First-principles data

With HSE06 + SOC, we obtain for valence-band holes in ScTaO<sub>4</sub> (scandium tantalate) in Pnc2, No. 30 a highest power factor normalised by the relaxation time at 300 K of 18 ×10¹⁰ W/(m K² s), a highest power factor normalised by the relaxation time at 600 K of 31 ×10¹⁰ W/(m K² s) and a highest power factor normalised by the relaxation time at 900 K of 35 ×10¹⁰ W/(m K² s).